Calculated properties

bare Ta(110), ordered monolayer of the sulfonic acid C6H6O3S (R-SO3H → RSO3* + ½ H2, R = phenyl), 5.21 molecules per nm², 2 per cell | optB88-vdW on rev-vdW-DF2 geometries (remark: not checked against measurements; noisy by about 0.05 eV) | surface work function prior to functionalisation: 4.99 eV
the reaction Co(tmeda)(CH3)Cl* + H* → Co(tmeda)Cl* + CH4* on Co(0001), tmeda: tetramethylethylenediamine | r²SCAN+rVV10//rev-vdW-DF2 (remark: this method puts whole depositions too far uphill; a pose with a barely broken bond is lower) | reaction energy for separately adsorbed reactants and products: -0.26 eV